Calculated properties

Mn2FeGeO7(OH) (space group Pm) / DFT-r2SCAN / volume 9 Å³/atom
BiF6Fr (space group Fm-3m, no. 225) / G0W0 with spin-orbit coupling / computed band gap 8.0 eV